Calculated properties

According to HSE06, Ga on Mg's site next to N on O's site in MgO (space group Fm-3m) (charge -1, spin 1/2, about C4v symmetry, nucleus: Mg with 6 O at 1.97 to 2.12 Å, 4.46 Å from the atom with the most spin) (remark: this charge is never the stable one; the isotropic part lacks core polarization) has an A_iso(²⁵Mg) of -9.63 MHz and an anisotropic ²⁵Mg hyperfine coupling constant b (A∥ = a + 2b) of -0.42 MHz.